formula & space group & method & real part of the dielectric function at 633 nm & dielectric loss factor ε″ at 633 nm wavelength \\
\hline
Au5Ge2Sb2 & C2/m & r2SCAN & -12 & 21 \\
La2Pd4Al3Ge & P-4m2 & r2SCAN & -7.5 & 14 \\
As2NiY2 & P63/mmc & r2SCAN & 8.2 & 11 \\
InAs3 & R-3m & r2SCAN & 17 & 25 \\
AsCaSb & Cmcm & r2SCAN+rVV10 & -8.0 & 9.0 \\
NbAu2Zn & P4/mmm & r2SCAN & -3.3 & 14 \\
HfZrS & P3m1 & r2SCAN & 4.8 & 17 \\
YMgPt4 & F-43m & r2SCAN & 0.22 & 19 \\
CuIn3Sr2 & Fmmm & r2SCAN & -6.5 & 14 \\
AlRh6Ti & P4/mmm & r2SCAN & -9.9 & 40 \\
AgAu3Zn8 & Fmmm & r2SCAN & -18 & 14 \\
BaSn4Zn & Cmcm & r2SCAN & -2.7 & 22 \\